DFT results

formula  symmetry  method  calculated bandgap [eV]
CmBO₃  P1̄  DFT (r2SCAN)  3.96